## initially bare monoclinic HfO2(-111), after adsorbing 3.1 HCl per nm², 1.31 nm² cell
r²SCAN+rVV10 results
remark: a rebuilt layer, which a real surface needn't reach
shift of the vacuum level from the unmodified surface (against the potential deep in the slab): 0.27 eV

## interstitial hydrogen close to the interface between SiO<sub>2</sub> and GaN(1-100), depth of 3.3 Å in amorphous SiO<sub>2</sub> from interface 1, 1 O neighbor(s) in charge state +1, 1 Si neighbor(s) in charge state -1
HSE06 results
remark: one site in one model; one charge is only metastable; its depth differs with its charge; this method missed its lab check
transition level above valence band of GaN (+1/0): 4.72 eV
transition level below conduction band of GaN (+1/0): -1.51 eV
transition level above valence band of amorphous SiO2 (+1/0): 5.72 eV
transition level below conduction band of amorphous SiO2 (+1/0): 1.75 eV

## regular interfacial Si-N bond at polar 4H-SiC faces covered by nitrided SiO<sub>2</sub>, 1.2 Å into the 4H-SiC from interface 2, the C face, (000-1), of 4H-SiC against nitrided SiO2, total charge 0, reaction: among the atoms of Si-N + H2O, a step that breaks O-H and forms N-H and Si-O
r²SCAN + transition-state theory with a kT/h prefactor results
remark: one path at one site in one model; a more direct path may be much lower; not checked against measurements
log10 of the zero-point-corrected forward rate per second (at 125 °C): 9.1
log10 of the zero-point-corrected forward rate per second (at 400 °C): 10.9
log10 of the zero-point-corrected reverse rate per second (at 125 °C): 10.8
log10 of the zero-point-corrected reverse rate per second (at 400 °C): 11.9

## CCCHCCC* dissociation to CCHCC* and C2* on Al–Ir-terminated IrAl(110) with an adlayer of 15.6 Al atoms nm⁻², 1.02 nm² of surface per periodic cell
r²SCAN+rVV10//rev-vdW-DF2 results
remark: the same calculation in rev-vdW-DF2 missed its lab check on clean surfaces' barriers; the surface itself rearranges; an adsorbed state may be short-lived; the barrier may be too high, as the path starts above the reactants' lowest state
activation barrier from the adsorbed reactant: 1.66 eV
reverse activation barrier from the separately adsorbed products: 1.68 eV

## amorphous In-Ga-Zn oxide (In:Ga:Zn = 3:1:1), O atom (bonded to 4 In; 3.64 Å from the defect) at interstitial H (charge +1; as a hydroxyl; nearest metals In at 2.6 Å, Ga at 2.7 Å, In at 2.7 Å, In at 2.9 Å and In at 3.0 Å)
LAK on r²SCAN geometries results
remark: such values missed their lab check; a learned potential made the glass
quadrupole coupling C_Q of ¹⁷O: -3.18 MHz

## addition of one C<sub>3</sub>H<sub>2</sub>O<sub>4</sub>²⁻ to aqueous [Ce(C<sub>3</sub>H<sub>2</sub>O<sub>4</sub>)<sub>2</sub>(H<sub>2</sub>O)<sub>4</sub>]⁻, giving [Ce(C<sub>3</sub>H<sub>2</sub>O<sub>4</sub>)<sub>3</sub>(H<sub>2</sub>O)<sub>2</sub>]³⁻ with release of 2 H<sub>2</sub>O, ligand, in any protonation state: malonate
r²SCAN-D4/SMD//B3LYP-D4 with no outer waters results
remark: the same calculation in ωB97M-V/SMD missed its lab check; the method's mean absolute error on like measurements is 10.1 log units; Ce's f orbital was held fixed, which can move it by several kJ/mol
log10 of the binding constant at 25 °C: 6.1

## aqueous-phase scission of the zirconium–oxygen bond in Zr(OH)<sub>2</sub>F-OZr(OH)<sub>3</sub> (a molecular model for ZrO<sub>2</sub>) by H<sub>3</sub>PO<sub>4</sub>, 3 additional explicit waters, etchant concentration 1 mol/L, via initial coordination of the entering group to the metal
PBE0-D3(BJ)/SMD//B3LYP-D4 results
remark: this method missed its lab check; includes the metal's uptake of water; the metal may hold too few waters; forms with a further bridge, which can be much lower, were left out
Gibbs energy of the reactant complex relative to the separated reactants (25 °C): -78.4 kJ/mol
Gibbs energy of the first transition state relative to the separated reactants (Zr-O forms, 25 °C): -74.7 kJ/mol
Gibbs energy of the first intermediate relative to the separated reactants (with the bond whole and a new group other than water on the metal, 25 °C): -107.1 kJ/mol
Gibbs energy of the second transition state relative to the separated reactants (H transfer, 25 °C): -93.5 kJ/mol
Gibbs energy of the second intermediate relative to the separated reactants (with the bond whole and a new group other than water on the metal, 25 °C): -96.7 kJ/mol
Gibbs energy of the third transition state relative to the separated reactants (Zr-O breaks, 25 °C): -70.4 kJ/mol

## α-quartz SiO2 (P3221), Ga on Si's site next to interstitial Cu, in its lowest form at each charge
HSE06 results
remark: the supercell may bias an open shell's anisotropy; not checked against measurements
transition level above the valence band top at a hydrostatic volume change of -1.5% (+1/0): 2.761 eV
transition level above the valence band top at a hydrostatic volume change of +1.5% (+1/0): 2.709 eV
transition level above the valence band top at -2% biaxial strain in the (001) plane (+1/0): 2.768 eV
transition level above the valence band top at +2% biaxial strain in the (001) plane (+1/0): 2.682 eV
transition level above the valence band top at -1% strain under uniaxial stress along [100] in the most favourable orientation (+1/0): 2.748 eV
transition level above the valence band top at +1% strain under uniaxial stress along [100] in the most favourable orientation (+1/0): 2.746 eV

## amorphous MgSiO3, one triplet O2 molecule, at one cell's bottleneck, in a ring of 4 Mg, 2 Si and 6 O atoms, centred 1.98 Å from the nearest atom of the undisturbed glass, closest contact O to Mg 2.11 Å
transition-state theory on r²SCAN+rVV10 results
remark: not checked against measurements; a learned potential made the glass; bonds of the glass change; the search can miss sites where the gas takes an electron or reacts; counted from a lower form of the glass; the gas is partly an ion, which semilocal DFT favours; uncertain by an order of magnitude or more; a real film may be far more permeable
log10 of the permeability in mol/(m s Pa) (that cell's, dilute gas, 25 °C): -51.1
log10 of the permeability in mol/(m s Pa) (that cell's, dilute gas, 200 °C): -38.1
log10 of the permeability in mol/(m s Pa) (that cell's, dilute gas, 400 °C): -31.4
log10 of the permeability in mol/(m s Pa) (that cell's, dilute gas, 900 °C): -24.6

## metallic rhodium (Fm-3m), freestanding 3.08-nm-thick (111)-oriented thin film, 14 atomic layers thick, top surface covered by an ordered oxygen overlayer at 8 atoms nm⁻²
RPBE on rescaled r²SCAN geometries results
remark: not checked against measurements
adsorption energy per O atom (against ½ O2, negative if bound, without zero-point energy): -1.56 eV

## otherwise hydrogen-covered germanium (110) surface, reaction SiCl3* + H* → SiCl2* + HCl(g) (elimination from an adsorbed fragment; the group's Cl leaves with the other site's H) at two bonded surface atoms (Ge-SiCl3 and Ge-H), cell cross-section 1.36 nm² parallel to the surface
rev-vdW-DF2//r²SCAN+rVV10 results
remark: not checked against measurements; a state with two lone dangling bonds may have a lower, spin-polarized form; other bonds change too
reaction energy (to the separated products): 2.14 eV
reaction energy (to the adsorbed products, before desorption): 1.67 eV
desorption energy of the gaseous product: 0.47 eV

## intermediate of the gas-phase protolysis Co(EtCp)2 + HI → Co(EtCp)I + EtCpH, doublet, whose only reacting bonds are the old Co-C and the new H-C; EtCpH: 1-ethylcyclopentadiene
PBE0-D3(BJ)//ωB97X-D3(BJ) results
remark: not checked against measurements
enthalpy at 298 K relative to the separated reactants: 24.4 kJ/mol